CuMoNb in No. 129 by PET-OMat-S (machine-learned potential) → shear modulus (Hill average) 54.48 GPa, Young's modulus (Hill average) 149.0 GPa, elastic constant C11 253.2 GPa, elastic constant C12 150.2 GPa, elastic constant C13 152.0 GPa, elastic constant C33 271.7 GPa
TiPdAl in P63/mmc by EAM (force field) → shear modulus (Hill average) 25.81 GPa, Young's modulus (Hill average) 70.85 GPa, elastic constant C11 142.4 GPa, elastic constant C12 80.08 GPa, elastic constant C13 51.52 GPa, elastic constant C33 182.3 GPa
AlGaIn₂SeTe₃ in Cm by PBEsol → shear modulus (Hill average) 12.82 GPa, Young's modulus (Hill average) 32.55 GPa, highest zone-centre vibration of the computed cell 357.2 cm⁻¹, energy of mixing from In2AlGaSe4 and In2AlGaTe4 in the Cm structure -0.999 meV/atom, Poisson's ratio (Hill average) 0.269, longitudinal speed of sound in a polycrystal 2.663 km/s
YLaAg<sub>4</sub> in No. 216 by PET-OMAD-S (machine-learned potential) → shear modulus (Hill average) 16.93 GPa, Young's modulus (Hill average) 47.08 GPa, elastic constant C11 90.06 GPa, elastic constant C12 62.43 GPa, elastic constant C44 19.39 GPa, Poisson's ratio (Hill average) 0.391
B2 PdCu in Pm-3m by PET-OMAD-S (machine-learned potential) → shear modulus (Hill average) 47.60 GPa, Young's modulus (Hill average) 130.5 GPa, elastic constant C11 184.9 GPa, elastic constant C12 159.4 GPa, elastic constant C44 105.3 GPa, Poisson's ratio (Hill average) 0.370
La2ZnHgHf2As6 in Pm by PET-OMat-S (machine-learned potential) → shear modulus (Hill average) 36.61 GPa, Young's modulus (Hill average) 92.50 GPa, highest zone-centre vibration of the computed cell 220.3 cm⁻¹, Poisson's ratio (Hill average) 0.263, longitudinal speed of sound in a polycrystal 3.789 km/s, transverse speed of sound in a polycrystal 2.147 km/s
Ca<sub>4</sub>TeSBr<sub>2</sub> in No. 10 by PET-OMat-S (machine-learned potential) → shear modulus (Hill average) 18.20 GPa, Young's modulus (Hill average) 45.44 GPa, highest zone-centre vibration of the computed cell 251.5 cm⁻¹, Poisson's ratio (Hill average) 0.248, longitudinal speed of sound in a polycrystal 3.916 km/s, transverse speed of sound in a polycrystal 2.266 km/s
Eu<sub>6</sub>STe<sub>5</sub> in No. 12 by MACE-MPA-0 (machine-learned potential) → shear modulus (Hill average) 25.26 GPa, Young's modulus (Hill average) 62.58 GPa, Poisson's ratio (Hill average) 0.238, longitudinal speed of sound in a polycrystal 3.337 km/s, transverse speed of sound in a polycrystal 1.955 km/s, elastic Debye temperature 201.0 K